Simulation summary

[HSE06] SrMgPdAg in R3m: electronic density of states near the Fermi level (within about 0.4 eV) = 0.333 states/eV per atom
[r²SCAN] ZnMoO4 in P2/c: ΔEf = -1.98 eV/atom [measured: ZnMoO4 (P-1): formation enthalpy -1139.7 kJ/mol]
[HSE12] NaHgSe in No. 12, (010) surface, 13.4 Å film (remark: doubtful: it includes the strain energy of another functional's geometry): specific surface energy = 0.19 J m-2
[rMS-RPBEl] Ta5Mo3 in No. 123, neutral V_Mo defect (site 1 of 2), 32-atom cell, Mo-rich (remark: doubtful: it includes the strain energy of another functional's geometry): E_f = 3.12 eV